[rev-vdW-DF2] HfSSe [C2/m], P = 1.5 GPa: harmonic average of the effective mass of holes over crystal directions = 0.438 m_0